Computed values

## KV$_{5}$S$_{8}$ (space group C2/m)
optB88-vdW results
D(E) averaged from about 0.4 eV below to about 0.4 eV above E$_{F}$: 0.759 states/eV per atom
spin polarization near the Fermi level: 54.89 %
largest local magnetic moment (spin contribution): 1.837 Bohr magnetons

## SrMg$_{4}$Zn (space group Pmma)
PBEsol results
D(E) averaged from about 0.4 eV below to about 0.4 eV above E$_{F}$: 0.497 states/eV per atom

## Mn$_{3}$FeS$_{6}$ (space group R$\bar{3}$)
r2SCAN results
D(E) averaged from about 0.4 eV below to about 0.4 eV above E$_{F}$: 0.610 states/eV per atom
spin polarization near the Fermi level: 26.92 %
largest local magnetic moment (spin contribution): 4.009 Bohr magnetons

## Sc$_{3}$C$_{2}$Sb (space group P6$_{3}$/mmc)
HSE06 results
D(E) averaged from about 0.4 eV below to about 0.4 eV above E$_{F}$: 0.426 states/eV per atom